First-principles data

According to DFT-PBE, MnFe2Co2 in C2/m, #12 has a net magnetization of 2.29 μB per atom.

Measurements on ZnS (F-43m) find a band gap of 3.7 eV (zinc blende). At the DFT (LDA) level, zinc-blende ZnS shows a calculated band gap of 1.75 eV.

At the DFT-PBEsol level, a sheet of Ga2TeSe shows a calculated band gap of 1.85 eV.

At the DFT-PBE level, the (11-20) surface of Ga2Al3P4As in R3m (5.9 Å film) shows a mean nearest-neighbour distance of 2.369 Å, a slab thickness d between the centres of the outermost atoms of 4.604 Å and a shortest interatomic distance of 2.330 Å.

At the DFT-PBE level, a Br dopant on a S site (next to 3 V) in WVS4 in P-6m2, #187 (6.25% Br doping) shows a density of electronic states g(E) within roughly 0.4 eV on either side of the Fermi level of 0.312 states/eV per atom.

At the DFT-PBEsol level, InGa5P6 in Cm, #8 shows a shortest interatomic distance of 2.340 Å.

At the SevenNet-l3i5 (machine-learned potential) level, Fe2PdPt5 in Fmmm, #69 shows a shear modulus (VRH average) of 43.17 GPa, an E_Hill of 122.0 GPa, a frequency of the highest optical mode at Γ in the computed cell of 205.6 cm-1 and a ΔH_mix relative to FePd3 (Pmmm) and FePt3 (Pmmm) of -17.01 meV atom⁻¹.

At the hybrid DFT (HSE06) level, Ni3Zn2O8 in P6_3mc, #186 shows a calculated widest DOS gap near the Fermi level EF of 1.762 eV and a calculated HOMO-LUMO gap of 1.762 eV.

According to MS2, a neutral Ge vacancy (site 2 of 2) in SiGe5N8 in I-4 (28-atom cell, from the pure elements) (remark: doubtful: it includes the strain energy of another functional's geometry) has a ΔEf of 7.22 eV.

According to DFT (LDA), a C dopant on a N site (site 3 of 4) in YInN2 in Cmmm, #65 (6.25% C doping) has a total magnetic moment per cell of 0.931 μB and a largest local magnetic moment (spin contribution) of 0.273 μB.

According to DFT-PBE, a (0001)-oriented surface of WRh3 in P6_3/mmc, #194 (film 8.7 angstroms in thickness) has a surface formation energy of 2.58 J m⁻².

At the rVV10 level, a 2D sheet of ThTe2I2 in C2/m, #12 (3L) shows an IP of 5.48 eV.

At the DFT-PBE level, Ag4Br3Cl in Pm-3m shows an average volume per atom of 24.2 Å3/atom.

At the DFT-PBE level, neutral As on the In site in InGaAlAs3 in P3m1, #156 (24-site supercell, all Δμ = 0 relative to the elemental phases) (remark: doubtful: it includes the strain energy of another functional's geometry) shows a ΔEf of 1.39 eV.

According to DFT-PBEsol, an O dopant on a N site (next to 3 Mo and 3 W) in WMo3N4 in P-6m2, #187 (25% O doping) has a density of electronic states g(E) within roughly 0.4 eV on either side of the Fermi level of 0.480 states/eV per atom.

At the SevenNet-l3i5 (machine-learned potential) level, CdZn2SSe2 in P3m1, #156 shows an average volume per atom of 24.5 Å3/atom.

At the DFT-PBE level, RbCuHfN2 in P-4m2 shows an a-axis lattice constant of 3.788 Å, a lattice parameter c of 6.608 Å, a calculated density of 6.228 g cm⁻³, a mean nearest-neighbour distance of 2.306 Å and an average distance between Rb and its 6 nearest neighbours of 3.098 Å.

According to hybrid DFT (HSE06), a Bi dopant on a Ti site (site 2 of 2) in HfTi2VO8 in Cmm2, #35 (1-in-4 replacement) has a total magnetic moment per cell of 1 μB and a largest local magnetic moment (spin contribution) of 0.968 μB.

At the PET-OMat-S (machine-learned potential) level, a (10-10)-oriented surface of FeBC in P6_3mc, #186 (film 7.1 angstroms in thickness) (remark: doubtful: the cells may differ in a second way, such as a distortion that only some of them made, so their differences needn't come from the stated change) shows a surface formation energy of 1.86 J m⁻².

Measurements on In (I4/mmm) find a work function of 4.1 eV. At the DFT (r2SCAN) level, a (001)-oriented surface of In in I-43d, #220 (film 7.3 angstroms in thickness) (remark: doubtful) shows a work function Φ of 4.09 eV.

At the PBE+D3(BJ) level, a sheet of δ-GaSe in P63mc (1 layer) shows a hole effective mass (harmonic mean over directions) of 3.019 m0.

According to DFT (LDA), Ge substituting for Sb (3-fold site) in Sb2S3 in C2/m (1 in 12) (remark: doubtful: it includes the strain energy of another functional's geometry) has a ΔE_sub of 0.22 eV.

At the DFT (LDA) level, a neutral Te-on-Bi antisite in a sheet of BiSbTe3 (20-atom cell, from the pure elements) (remark: doubtful: it includes the strain energy of another functional's geometry) shows a ΔEf of 1.10 eV.

At the DFT-PBEsol level, a Si dopant on a Ge site in LaAl2Ge2 in P-3m1, #164 (1-in-12 replacement) shows a density of electronic states g(E) within roughly 0.4 eV on either side of the Fermi level of 0.358 states/eV per atom.